Crystal; Symmetry; Theory; Remark; E_AFM − EFM (RPA) [meV per magnetic atom]
lanthanum nickel manganese oxide (La2NiMnO6); Cc; the RPA on the spins' coupling (on r²SCAN+U's orbitals); -; -45
LiV3OF11; P21; the RPA on the spins' coupling (on r²SCAN+U's orbitals); too small to rank the orders; -2